Mg2Sb4SiI8 [P3m1, No. 156], interstitial H by the study of a defect (r2SCAN+rVV10, against HSE06's band edges) => E_form (mid-gap Fermi level, growth conditions favoring the defect) 1.26 eV
Zr2HfO6 (010) surface [Pbca, No. 61] by DFT (r2SCAN) => surface energy γ 1.76 J/m2
CdCaRb2F6 [P4/mcc, No. 124] by DD-r2SCANH with spin-orbit coupling => difference between the lowest direct and fundamental band gaps (E_dir − Eg) in DD-r2SCANH 0.15 eV
YIn2B3O9 [P-3c1, No. 165], neutral missing O atom by hybrid DFT (HSE06) => vacancy-induced Δμ_tot 0.00 μ_B